{"formula": "Al3BNP3", "sg": "Cm, #8", "case": "(010)-plane biaxial strain: +1%", "xc": "hybrid DFT (HSE06)", "theoretical E_g (direct) [eV]": 0.834, "median ħω of optical transitions [eV]": 5.781}